Computed values

crystal & symmetry & system & theory & remark & W_sep(with Mn) − W_sep(pure) per Mn atom for rigid cleavage [eV] & maximum traction under rigid separation (estimated at the r2SCAN peak-traction opening) [GPa] & relative change in peak traction compared with the pure crystal, estimated at the r2SCAN peak opening [%] \\
\hline
copper & Fm-3m & cleavage fracture on a (111) plane decorated with Mn_Cu substitutional defects, Γ_Mn = 18.09 nm⁻² (1 per primitive 2D cell), cell charge q = 0, cleaved between atomic planes spaced by 2.06 Å & RPBE on rescaled r²SCAN geometries & not checked against measurements & 0.22 & 20.7 & 19.3 \\